Simulation summary

## Lu₃AlO₆ (space group R3̄)
DFT-r2SCAN results
volume per atom: 12 Å3/atom

## HfFeAl (space group Amm2)
DFT-r2SCAN results
bulk modulus K: 135 GPa

## platinum(II) sulfide (PtS) (space group P4₂/m), neutral platinum vacancy, at the Pt-rich extreme
DFT-r2SCAN results
E_f: 2.3 eV

## Sc₄CoAs (space group P4/nbm)
DFT-r2SCAN results
ρ_calc: 4.35 g/cc
energy of cohesion: 4.50 eV per atom
total DOS at the Fermi energy: 0.924 per eV per atom

## CeRuB₂ (space group Pnma), (101) slab
DFT-r2SCAN results
adsorption energy of the undissociated H₂O molecule with the r²SCAN meta-GGA: -0.89 eV

## GdAuZn₂ (space group Cmcm)
DFT-PBEsol results
ρ_calc: 10.85 g/cc
energy relative to the most stable decomposition products: 7 meV/atom
total DOS at the Fermi energy: 0.66 per eV per atom

## molybdenum ditelluride (MoTe₂) (space group P2₁/m)
r²SCAN+D4 results
modulus of rigidity: 17 GPa
Young modulus: 43 GPa

## La₂C (space group R3̄m), (101̄7) slab
DFT-r2SCAN results
specific surface energy: 0.7 J/m2

## SrCaMgP₂ (space group Cmc2₁), (130) slab
DFT-r2SCAN results
ionization energy: 3.3 eV

## Ta6NbW3 (space group P21/m), (100) surface
DFT-r2SCAN results
specific surface energy: 3.0 J/m2

## Ca₆Ag₁₆N (space group Im3̄m)
DFT-r2SCAN results
theoretical energy gap: 0.0 eV

## Nb₄AlC₂ (space group P6₃/mmc)
DFT-r2SCAN results
modulus of rigidity: 120 GPa
Young modulus: 301 GPa

## Sc₃SeS₂ (space group C2/m)
r²SCAN+rVV10 results
formation energy per atom: -2.0 eV per atom

## barium zinc pyrophosphate (BaZnP₂O₇) (space group P1̄), (010) slab
r²SCAN+rVV10 results
specific surface energy: 0.5 J/m2

## Cs₁₂Pb₁₁AlBr₂₄Cl₁₂ (space group Cm)
HSEsol results
remark: the magnetic order is undecided
largest local moment: 0.24 μB
magnetization: 0.01 T

## Sc₁₆Ge₇BSe₃₂ (space group P4̄3m), (100) slab
DFT-r2SCAN results
specific surface energy: 0.3 J/m2